Ge3N4 (I-43d), +1.5% biaxial strain in the (111) plane, other dimensions held; PET-OMAD-S (machine-learned potential); energy relative to the unstrained structure 7.240 meV atom⁻¹; mean in-plane stress σ<sub>∥</sub> (positive = tensile) 6.649 GPa
Pb<sub>6</sub>ZnTe<sub>7</sub> (R-3m); DFT (r2SCAN); computed minimum vertical band gap 0.816 eV